Calculated properties

With PBEsol on r2SCAN geometries, we obtain for Br on Te's site at the intrinsic stacking fault on (111) in ZnTe (F-43m) (charge +1) (remark: not checked against measurements) a dopant segregation energy at the site closest to the fault plane, taken from the side of the polar fault with the lower dopant energy, negative values meaning segregation is favored of -0.006 eV.

Calculations on He interstitial at the (112) coherent twin boundary in Mo (Im-3m) with RPBE on r2SCAN geometries (remark: not checked against measurements; may not be converged with the cell's size) yield a minimum segregation energy over the fault sites (E_seg < 0 when bound) of -0.778 eV.

Calculations on P replacing Cu at the peak of the γ-surface path for a 1/2[1-10] displacement on (110) in Cu (Fm-3m) with DFT (r2SCAN) (remark: not checked against measurements) yield an E_seg at the site nearest the fault plane, negative for binding of -0.647 eV.

Calculations on substitutional F on the Ni site 0.7 Å below the Ni-terminated δ-Ni2Si(100) surface (shortest axis b, longest axis c, fluorine relaxes out of the lattice site) with RPBE on rescaled rev-vdW-DF2 geometries (remark: the same calculation in rev-vdW-DF2 missed its lab check on pure metals) yield a segregation energy E_seg with respect to the same type of site at a depth of 3.8 Å (negative if this site is favoured) of -3.14 eV.